HSE06 run on TlPbPuBr6 in P-31c finished: calculated direct band gap = 3.18 eV
r2SCAN+rVV10 run on Tl2PbHfS4 in C2/c finished: calculated direct band gap = 2.01 eV, calculated band gap in the presence of spin-orbit coupling = 0.81 eV
HSE06 run on monoclinic Tl2BiPuS4 in P2/m, monoclinic finished: calculated direct band gap = 1.60 eV
HSE06 run on rhombohedral Ba6Mn5O15 in R32, rhombohedral finished: calculated direct band gap = 2.81 eV
GW (G0W0 from r2SCAN) run on Hf2(CN2)N2 in P-3m1 finished: calculated direct band gap = 4.05 eV, Z(VBM) = 0.78, Z_CBM = 0.81, calculated band gap in the presence of spin-orbit coupling = 3.73 eV, calculated minimum vertical band gap in the presence of SOC = 4.02 eV
HSE06 run on C20H20MnN2O8 in P-1 finished: calculated direct band gap = 2.36 eV
HSE06 run on monoclinic Y3SbO3 in C2/m, monoclinic finished: calculated direct band gap = 1.46 eV, calculated band gap in the presence of spin-orbit coupling = 0.95 eV, calculated minimum vertical band gap in the presence of SOC = 1.46 eV
HSE06 run on monoclinic Cs3NaV2Br9 in C2/m, monoclinic finished: calculated direct band gap = 0.83 eV
HSE06 run on V4O5F7 in P21 finished: calculated direct band gap = 2.87 eV
HSE06 run on tetragonal ordered In2.5Ga0.5F4 in I-4, tetragonal finished: calculated direct band gap = 3.17 eV, calculated band gap in the presence of spin-orbit coupling = 3.10 eV
HSE06 run on triclinic KAg(SO4)2 in P-1, triclinic finished: calculated direct band gap = 2.17 eV, calculated band gap in the presence of spin-orbit coupling = 2.08 eV
HSE06 run on triclinic MgV2O2F6 in P1, triclinic finished: calculated direct band gap = 2.87 eV